Simulation summary

crystal & symmetry & system & theory & remark & surface formation energy [J/m^2] & measured \\
\hline
Al$_5$Ga (100) & C2/m & 12.1 Å film & BLYP & doubtful: it includes the strain energy of another functional's geometry & 0.31 & - \\
B19 PtTi (001) & Pmma & 4.8 Å film & DFT-PBE & doubtful: it includes the strain energy of another functional's geometry & 1.87 & - \\
Al$_2$CoRu (110) & P4/mmm & 8.2 Å film & DFT-PBEsol & - & 2.48 & - \\
B2 ruthenium monoaluminide (110) & Pm$\bar{3}$m & 12.5 Å film & DFT-PBE & doubtful: it includes the strain energy of another functional's geometry & 2.18 & - \\
wurtzite ZnO & P63mc & (10-10) surface, 8.4 Å film & DFT-PBE & doubtful: it includes the strain energy of another functional's geometry & 0.90 & - \\
wurtzite aluminum monophosphide (10$\bar{1}$0) & - & 6.7 Å film & DFT-r2SCAN & - & 0.90 & - \\
Cd$_2$PCl (11$\bar{2}$0) & P3m1 & 8.6 Å film & DFT-PBEsol & - & 0.21 & - \\
SnMo$_3$ (0001) & P6$_3$/mmc & 7.0 Å film & PW91 & doubtful: it includes the strain energy of another functional's geometry & 1.30 & - \\
WTa (010) & Cmmm & 6.9 Å film & DFT-PBE & - & 2.82 & - \\
ordered Mg$_{0.2}$Cd$_{0.2}$Zn$_{0.6}$Se (100) & Imm2 & 4.1 Å film & DFT-PBEsol & - & 0.34 & - \\
B1 magnesium monoxide (001) & - & 12.6 Å film & PBE+D3 & - & 1.41 & surface energy = 1.15 J/m² ((001) face, extrapolated to 0 K) \\
InAgGe$_2$O$_6$ (11$\bar{2}$0) & R$\bar{3}$ & 7.8 Å film & MACE-MPA-0 (machine-learned potential) & - & 0.44 & - \\